Task: estimate the HSE06 hybrid DFT result for an O vacancy with added 2 F near the interface of orthorhombic Hf0.5Zr0.5O2(100) on amorphous SiO2 (0.3 Å into the orthorhombic Hf0.5Zr0.5O2 from interface 1) (remark: one site in one model).
Answer: net spin moment (charge state 0) 0.00 μB